First-principles data

| Crystal | Symmetry | Case | Theory | Result |
|---|---|---|---|---|
| ScCsS2 (11-20) surface | P63/mmc | 5.7 Å film | HSE06 hybrid DFT | calculated lowest direct bandgap 2.606 eV |
| Tl2Pd | I4/mcm | substitutional Pt impurity at the Pd site, 1 in 8 | DFT (PBEsol) | energy of substitution 0.26 eV |